CdMg2Te4Zn in Cm; HSE06 (remark: doubtful: it includes the strain energy of another functional's geometry); energy of mixing from Cd3ZnTe4 and Mg3ZnTe4 in the Cm structure 1.007 meV/atom
Cd5Mg3Si4 in P-43m; r2SCAN; density of states within about 0.4 eV of the Fermi level 0.120 states/eV per atom; energy of mixing from Mg2Si and Cd2Si in the Fm-3m structure -20.73 meV/atom
Ag2AlInTe4 in I-4, Pb substitutional on In, 1 in 5; r²SCAN+rVV10; net spin moment of the cell 0.980 μB; largest spin moment on one atom 0.106 μB
NbTi2SnS8 in C2; r²SCAN+D3(BJ); mean spacing of the layers 5.740 Å
Sr3MgIn in Cmcm; optPBE-vdW; density of states within about 0.2 eV of the Fermi level 0.731 states/eV per atom
MoCoGe, (001) film, about 14 Å thick (on the ordered crystal's own axes), with Ta for the outermost Mo; PBEsol; magnetic moment 0.05 μB/atom
S2Ti in I41/amd, Te substitutional on Ti, 1 in 8; HSE12s; calculated widest gap near the Fermi level 0.243 eV; calculated gap between filled and empty levels 0.243 eV [measured: undoped S2Ti (CdI2 type, P-3m1): band gap = 0.3 eV (single crystal)]
Fe3Pt5 in C2/c; r2SCAN; lattice constant a 10.48 Å; lattice constant b 9.510 Å; lattice constant c 5.190 Å
Mg6TiO8 in Fm-3m, Sb substituting for Mg, 1 in 24; r2SCAN; largest spin moment on one atom 0.295 μB
Sc3Ga in P63/mmc; HSE06 (remark: doubtful: it includes the strain energy of another functional's geometry); formation energy -0.35 eV/atom
Au2ScZn in Fm-3m; r2SCAN; density of states within about 0.4 eV of the Fermi level 0.464 states/eV per atom
Hf4MgZr5 in P4/mmm, (101)-oriented surface, 9.3 Å film; r2SCAN; mean distance to the nearest neighbour 3.054 Å; distance between the film's outermost nuclei 8.477 Å; shortest distance between two atoms 2.974 Å
Fe4Pd5 in I4/mmm, Mn substituting for Fe, 1 in 12; r2SCAN; density of states within about 0.4 eV of the Fermi level 0.658 states/eV per atom; spin polarisation near the Fermi level -58.18 %; net spin moment of the cell 43.17 μB; largest spin moment on one atom 4.028 μB
Al4Pt4Sr3 in I-42m, Zn substitutional on Al, 1 in 12; AM05; density of states within about 0.4 eV of the Fermi level 0.438 states/eV per atom
C3Ta2W in I4/mmm, (001)-oriented surface, 13.2 Å film; r²SCAN+rVV10+SOC (remark: doubtful: it includes the strain energy of another functional's geometry); surface energy 1.69 J/m2
As5Ga6Sb in P31m; PET-MAD-S 1.6 (machine-learned potential); shear modulus (Hill average) 39.16 GPa; Young's modulus (Hill average) 96.76 GPa; elastic constant C11 118.2 GPa; elastic constant C12 39.28 GPa; elastic constant C13 23.63 GPa; elastic constant C33 139.6 GPa